Calculated properties

tetragonal Na4 Se4 Si1 (P-42<sub>1</sub>c, #114) by r2SCAN+rVV10 → net moment 0.00 μB/atom
tetragonal Ac1 F4 K1 (I4<sub>1</sub>/amd, #141) by r²SCAN → net moment 0.00 μB/atom
tetragonal Ag1 Te2 Tm1 (I-42d, #122) by r2SCAN+rVV10 (remark: 4f moments left out) → net moment 0.00 μB/atom
tetragonal K1 Nd1 Te4 (P4/nbm, #125) by r2SCAN+rVV10 (remark: 4f moments left out) → net moment 0.00 μB/atom
rock-salt LuBi (Fm-3m) by GGA-PBE → net moment 0.00 μB/atom
tetragonal Cr1 O1 (P4<sub>2</sub>/mmc, #131) by PBE+U → net moment 0.00 μB/atom
orthorhombic NaClO<sub>4</sub> by r2SCAN0 → net moment 0.00 μB/atom
hexagonal Ca1 Mn2 O6 Sr1 (P-6m2, #187) by r2SCAN+U → net moment 0.00 μB/atom
KCl2 (I4/mmm) by r2SCAN+rVV10 → net moment 0.00 μB/atom
trigonal Cd1 Fe2 Mg1 S5 (P3m1, #156) by r²SCAN → net moment 0.00 μB/atom
Ta6Zn17 (P-3m1) by r²SCAN → net moment 0.00 μB/atom
rhombohedral Ba1 F6 Pt1 (R-3m, #166) by HSE → net moment 0.00 μB/atom
orthorhombic Au2 Ba1 Zn3 (Cmcm, #63) by r²SCAN → net moment 0.00 μB/atom
MnThF6 (Pmn21) by r2SCAN+U → net moment 0.00 μB/atom
tetragonal O6 Pd1 Sb2 (P4<sub>2</sub>/mnm, #136) by r²SCAN → net moment 0.00 μB/atom
Y3Au7In2 (I4/mmm) by r²SCAN → net moment 0.00 μB/atom